At the HSE06 level, Cl replacing C complexed with a N interstitial defect in 4H-carborundum (lowest-energy configuration for each charge state) (remark: not checked against measurements) shows a lowest eigenvalue of the elastic dipole tensor in charge state 0 (positive for lattice expansion) of 10.1 eV, an intermediate eigenvalue of the elastic dipole tensor in charge state 0 (positive for lattice expansion) of 10.1 eV and a largest eigenvalue of the defect force-dipole tensor at charge 0 (positive when the defect expands the lattice) of 50.0 eV.